Computed values

LDA run on Fe3Ge in Pm-3m, +1% biaxial strain in the (001) plane finished: net magnetization = 1.6 μB per atom; vs measured: unstrained Fe3Ge (cubic L1_2 (ε1), Pm-3m): saturation moment per atom 1.65 μB (0 K)
LDA run on AsS₂ in P3̄m1, no. 164 finished: density of states within about 0.2 eV of the Fermi energy = 0.425 states/eV per atom, average band velocity magnitude at EF = 5.262 10⁵ m/s